- chromium thiophosphate, freestanding sheet, in-plane strain: +1%, biaxial: GGA-PBEsol calculated band gap 0.64 eV
- TlAlPAs (Pmm2): HSE06@PBE calculated band gap 0.75 eV
- WSiC2 (P3m1), +1.5% biaxial strain in the (0001) plane: GGA-PBE calculated band gap 0.00 eV
- Cd₄SeTe₃ (Pm): HSE06 calculated band gap 1.36 eV
- Ga2AlSb3 (P3m1), P3m1 order with 17% unlike pairs: PW91 (remark: doubtful: the gap is so narrow that the bands may be crossed or inverted) calculated band gap 0.03 eV
- GaIn₃P₃Sb (Pm), uniaxial [010] strain of +1%, laterally clamped: LDA calculated band gap 0.00 eV
- willemite-II silicon nitride: PBE0@PBE calculated band gap 6.24 eV; vs measured: Si3N4 (amorphous): band gap = 5.0 eV (298 K)
- germanium monosulfide, freestanding sheet, in-plane strain: +1.2%, biaxial: r²SCAN calculated band gap 2.12 eV